DFT results

At the r²SCAN+rVV10 level, WCl5 on the Ge(100)-(2×1):Cl surface, one Cl on every dimer atom (coverage 0.78 per nm², intact) (remark: not checked against measurements) shows an E_slab+ads − E_slab − E_ads,free of -0.40 eV.
At the r²SCAN+rVV10//rev-vdW-DF2 level, a SiH2Cl2 adsorbate on Si-terminated Mo3Si(110) bearing 8.9 Cl atoms nm⁻² (1.35 nm² cell) (remark: the same calculation in rev-vdW-DF2 missed its lab check on clean surfaces; it may split as it lands) shows a chemisorption or physisorption energy (negative if bound) of -0.39 eV.
At the optB88-vdW//rev-vdW-DF2 level, Cu(acac)2 adsorbed on Al-terminated θ-CuAl2(001) precovered with 16.4 H per nm² (1.83 nm² cell, acac: acetylacetonate) (remark: the same calculation in rev-vdW-DF2 missed its lab check on clean surfaces; the surface itself rearranges; the layer rearranges into a higher form than its reference, and a lower one may exist; may include a further rebuilding of the surface) shows a chemisorption or physisorption energy (negative if bound) of -4.46 eV.
At the HSE06-D3//r²SCAN+rVV10 level, SiH3(NMe2) adsorbed on bare monoclinic ZrO2(001) (coverage 0.93 per nm², intact) (remark: not checked against measurements; the surface is metastable, as it has a lower form; at best metastable, as a reacted form is lower in r2SCAN+rVV10) shows an E_slab+ads − E_slab − E_ads,free of -2.39 eV.
According to r²SCAN+rVV10//rev-vdW-DF2, Co(acac)3 adsorbed on Co/Si-terminated CoSi(100) precovered with 5.1 Cl per nm² (1.56 nm² cell, acac: acetylacetonate) (remark: the same calculation in rev-vdW-DF2 missed its lab check on clean surfaces; the slab's lower magnetic state isn't used) has a chemisorption or physisorption energy (negative if bound) of -0.73 eV.
At the rev-vdW-DF2 level, Rh(CH2CHCH2)(CO)2* on CH2CHCH2-precovered Rh(211), 1.9 CH2CHCH2 nm⁻² (1.07 nm² cell) (remark: this method missed its lab check on clean surfaces; the layer rearranges into a higher form than its reference, and a lower one may exist) shows a chemisorption or physisorption energy (negative if bound) of -3.55 eV and a shift in adsorption energy vs. the clean surface (positive if weaker) of 0.74 eV.
According to optB88-vdW//rev-vdW-DF2, Ir(C2H4)2(C5H7O2) on CO-precovered Ir(111) (5.6 CO per nm²) (1.61 nm² cell, acac: acetylacetonate) (remark: the same calculation in rev-vdW-DF2 missed its lab check on clean surfaces) has a chemisorption or physisorption energy (negative if bound) of -1.69 eV.
According to optB88-vdW//rev-vdW-DF2, Ru(cymene)(chd) adsorbed on Ru(10-15) precovered with 5.9 O per nm² (1.69 nm² cell, chd: 1,3-cyclohexadiene, cymene: p-cymene) (remark: the same calculation in rev-vdW-DF2 missed its lab check on clean surfaces; the layer rearranges into a higher form than its reference, and a lower one may exist; an adsorbate's ring lies on the surface, and has nearly left its metal; an adsorbed state may be short-lived; it may split as it lands; the search may have missed a lower arrangement of the layer) has a chemisorption or physisorption energy (negative if bound) of -3.22 eV and a shift in adsorption energy vs. the clean surface (positive if weaker) of 2.28 eV.
According to optB88-vdW//rev-vdW-DF2, MoCl4 adsorbed on Mo(321) with an B precoverage of 16.2 nm⁻² (1.11 nm² cell) (remark: the same calculation in rev-vdW-DF2 missed its lab check on clean surfaces; a pose with a barely broken bond is lower; an adsorbed state may be short-lived; it may split as it lands; the search may have missed a lower arrangement of the layer) has a chemisorption or physisorption energy (negative if bound) of -3.36 eV and a shift in adsorption energy vs. the clean surface (positive if weaker) of 2.54 eV.
According to r²SCAN+rVV10//rev-vdW-DF2, RhF6 adsorbed on Si-terminated MnP-type RhSi(011) (axes b < a < c) precovered with 20.2 Rh per nm² (1.58 nm² cell) (remark: the same calculation in rev-vdW-DF2 missed its lab check on clean surfaces; an adsorbed state may be short-lived) has a chemisorption or physisorption energy (negative if bound) of -6.56 eV.
According to RPBE-D3//r²SCAN+rVV10, MoF6/hexagonal La2O3(0001) (clean) (coverage 0.83 per nm², intact) (remark: not checked against measurements; partly dissociated, with a bond stretched by over 18%; at best metastable, as a reacted form is lower in r2SCAN+rVV10; a bond of the surface opens) has an E_slab+ads − E_slab − E_ads,free of -2.19 eV.
At the rev-vdW-DF2 level, MoBr4 on Si-terminated tetragonal MoSi2(112) with 6.5 preadsorbed Br atoms per nm² (1.24 nm² cell) (remark: this method missed its lab check on clean surfaces; the surface itself rearranges; the layer has a lower arrangement that the search missed) shows a chemisorption or physisorption energy (negative if bound) of -0.48 eV.
At the rev-vdW-DF2//r²SCAN+rVV10 level, TaCl5 on an aminated monoclinic HfO2(001) slab with 3.8 bridging NH2 and 3.8 bridging OH per nm² (coverage 0.95 per nm², intact) (remark: not checked against measurements; partly dissociated, with a bond stretched by over 18%; the surface is metastable, as it has a lower form) shows an E_slab+ads − E_slab − E_ads,free of -1.52 eV.
According to r²SCAN+rVV10//rev-vdW-DF2, AlI3 adsorbed on an Al/Ni-terminated NiAl(110) slab already carrying 1.2 iPr-dad per nm² (1.64 nm² cell, iPr-dad: 1,4-diisopropyl-1,4-diazabutadiene) (remark: the same calculation in rev-vdW-DF2 missed its lab check on clean surfaces; an adsorbed state may be short-lived) has a chemisorption or physisorption energy (negative if bound) of -2.50 eV.
According to r²SCAN+rVV10//rev-vdW-DF2, AlClF2 adsorbed on the Al/Ru-terminated RuAl(110) surface (remark: the same calculation in rev-vdW-DF2 missed its lab check; some starts fell apart, so it may be short-lived; the slab's lower magnetic state isn't used) has a chemisorption or physisorption energy (negative if bound) of -2.27 eV and a formation energy w.r.t. Al(s) + HCl(g) + HF(g) + H2(g) of -5.85 eV.
According to rev-vdW-DF2, the Cl adatom on N-precovered, Si-terminated CoSi2(111) (5.4 N/nm²) (1.12 nm² cell) (remark: this method missed its lab check on clean surfaces; the surface itself rearranges; the layer rearranges into a lower form than its reference; may include a further rebuilding of the surface; the layer is metastable) has a chemisorption or physisorption energy (negative if bound) of -3.32 eV and a shift in adsorption energy vs. the clean surface (positive if weaker) of -0.10 eV.
At the ωB97M-V//r²SCAN+rVV10 level, adsorbed XeF2 on clean MgO(100) (coverage 0.71 per nm², intact) (remark: not checked against measurements; at best metastable, as a reacted form is lower in r2SCAN+rVV10) shows an E_slab+ads − E_slab − E_ads,free of -0.52 eV.
According to r²SCAN+rVV10//rev-vdW-DF2, SiH2Cl2 adsorbed on Ni/Si-terminated NiSi(111) precovered with 6.9 Cl per nm² (1.16 nm² cell) (remark: the same calculation in rev-vdW-DF2 missed its lab check on clean surfaces) has a chemisorption or physisorption energy (negative if bound) of -0.38 eV and a shift in adsorption energy vs. the clean surface (positive if weaker) of 0.04 eV.
According to optB88-vdW//rev-vdW-DF2, Si3H8 on Si-terminated tetragonal WSi2(112) with 4.8 CH3 nm⁻² preadsorbed (1.24 nm² cell) (remark: the same calculation in rev-vdW-DF2 missed its lab check on clean surfaces) has a chemisorption or physisorption energy (negative if bound) of -0.52 eV and a shift in adsorption energy vs. the clean surface (positive if weaker) of 0.12 eV.
At the r²SCAN+rVV10 level, MoCl5 adsorbed on hydroxylated bixbyite In2O3(111), with 3.4 bridging OH per nm² (coverage 0.56 per nm², intact) (remark: not checked against measurements; partly dissociated, with a bond stretched by over 18%; at best metastable, as a reacted form is lower in r2SCAN+rVV10; a bond of the surface opens) shows an E_slab+ads − E_slab − E_ads,free of -3.70 eV.
At the r²SCAN+rVV10 level, MeOH adsorbed on GaAs(100)-(2×2), ending in As-S pairs (coverage 0.78 per nm², intact) (remark: not checked against measurements) shows an E_slab+ads − E_slab − E_ads,free of -0.55 eV.
According to r²SCAN+rVV10, Si(OEt)4 adsorbed on fluorinated bixbyite Y2O3(111), with 3.1 bridging F per nm² (coverage 0.52 per nm², intact) (remark: not checked against measurements) has an E_slab+ads − E_slab − E_ads,free of -2.61 eV.
At the RPBE//rev-vdW-DF2 level, AlI3 adsorbed on Al-terminated Al3Ta(110) precovered with 5.7 I per nm² (1.4 nm² cell) (remark: the same calculation in rev-vdW-DF2 missed its lab check on clean surfaces; the layer rearranges into a higher form than its reference, and a lower one may exist; an adsorbed state may be short-lived) shows a chemisorption or physisorption energy (negative if bound) of 2.21 eV and a shift in adsorption energy vs. the clean surface (positive if weaker) of 3.78 eV.
According to rev-vdW-DF2//r²SCAN+rVV10, InMe3 adsorbed on hydroxylated α-Al2O3(1-102), with 4.1 terminal OH and 4.1 bridging OH per nm² (coverage 0.82 per nm², intact) (remark: not checked against measurements) has an E_slab+ads − E_slab − E_ads,free of -1.03 eV.